First-principles data

r2SCAN+rVV10 gives a single Mo adatom on the W(110) surface alloy with 25 at.% Cr in the outermost layer (remark: this method missed its lab check on metal adatoms; the slab's magnetism may be an artefact; the added element's arrangement is assumed) an adatom adsorption energy, E_ads = E(slab+atom) − E(slab) − E(atom) of -5.435 eV.
r2SCAN+rVV10 gives an isolated Cu adatom on Cu(111) with 0.25 ML of Ni substituted into the surface layer (remark: this method missed its lab check on metal adatoms; the added element's arrangement is assumed) an adatom adsorption energy, E_ads = E(slab+atom) − E(slab) − E(atom) of -3.265 eV.